First-principles data

Crystal & Symmetry & Method & Remark & Magnetic moment [μ_B/atom] \\
\hline
ilmenite-type CuVO$_{3}$ & R$\bar{3}$ & r2SCAN+rVV10 & - & 0.0 \\
Cu$_{5}$FeO$_{8}$ & F$\bar{4}$3m & r2SCAN+U+rVV10 & - & 0.2 \\
Cd$_{2}$Sn$_{2}$Sb$_{3}$N & C2 & DFT (r2SCAN) & - & 0.0 \\
Tb$_{2}$PtGe$_{3}$ & P6/mmm & DFT (r2SCAN) & 4f moments left out & 0.0 \\
CCTO (CaCu$_{3}$Ti$_{4}$O$_{12}$) & - & hybrid DFT (HSE06) & - & 0.0 \\
Hf2Ta2Al3 & P6/mmm & DFT (r2SCAN) & - & 0.0 \\
Na$_{3}$Ag$_{3}$Bi$_{2}$ & R$\bar{3}$m & r2SCAN+rVV10 & - & 0.0 \\
beta-AgGaO$_{2}$ & - & r2SCAN+rVV10 & - & 0.0 \\